- Th2Co2In in P4/mbm: r²SCAN bulk modulus B0 106 GPa
- RuSiO5 in P2: r2SCAN+U density 4.15 g/cc, energy above the convex hull of competing phases 81 meV per atom
- K2CaSc2Te5 in R3m: r²SCAN density 4.26 g/cc, energy above the convex hull of competing phases 50 meV per atom, energy of cohesion 3.84 eV per atom
- rhodium monophosphide in Pbca: r2SCAN+rVV10 density 7.54 g/cc, energy of cohesion 5.29 eV per atom, D(EF) 0.275 per eV per atom
- Co3Te4 in Fd-3m: r²SCAN heat of formation -0.09 eV per atom
- Mg3Rh2Sb4 in Cc: r2SCAN+rVV10 volume per atom 22.3 Å³ per atom
- InHf3N5 in P-1: r²SCAN density 10.15 g/cc, energy above the convex hull of competing phases 50 meV per atom, energy of cohesion 6.48 eV per atom
- HoB3O6 in R-3: r2SCAN+rVV10 volume per atom 10.9 Å³ per atom
- AgSbTeS in C2/m: vdW-DF3-opt2 volume per atom 27.4 Å³ per atom
- hexagonal diiron phosphide: r²SCAN r2SCAN saturation magnetization μ_0M_s 1.12 T, magnetic anisotropy field μ₀H_K calculated self-consistently with r²SCAN 3.5 T, theoretical maximum BH product from self-consistent r2SCAN calculations 247 kJ/m³
- BeB4O6(OH)2(101) surface in P21: r²SCAN surface energy γ 0.73 J m⁻²
- antifluorite dicalcium silicide: r²SCAN magnetic moment 0.00 μB/atom